compound	symmetry	case	method	remark	result
SiC	No. 186	Sc_Si at a triple Shockley stacking fault (3SSF) of type (5,3) on (0001), 4H polytype, Zhdanov notation read towards the Si face, charge state -1, referenced to its bulk cubic site on the lower-energy side of the polar fault	HSE06 on r2SCAN geometries (VASP)	not checked against measurements; uncertain by about 0.01 eV from the potential step across the fault	site energy (0.9 Å from the fault's middle towards the anion face, in cubic stacking) 0.324 eV; site energy (1.6 Å from the fault's middle towards the cation face, in hexagonal stacking) 0.303 eV; site energy (4.1 Å from the fault's middle towards the cation face, in cubic stacking) 0.083 eV
GaAs	F-43m	N on As's site at the coherent twin boundary on (111), a rotation twin, charge 0, relative to its site in the bulk	r2SCAN (VASP)	not checked against measurements	site energy (1.2 Å from the fault's middle towards the cation face, in hexagonal stacking) 0.015 eV; site energy (2.1 Å from the fault's middle towards the anion face, in cubic stacking) 0.010 eV; site energy (4.5 Å from the fault's middle towards the cation face, in cubic stacking) 0.005 eV; site energy (5.3 Å from the fault's middle towards the anion face, in cubic stacking) -0.001 eV
Ge	No. 227	oxygen interstitial at an intrinsic-type stacking fault with (111) fault plane, 0 charge state, referenced to its preferred site in the bulk	HSE06 on r2SCAN geometries (VASP)	not checked against measurements	site energy (0.1 Å from the fault's middle, beside 2 Ge) -0.094 eV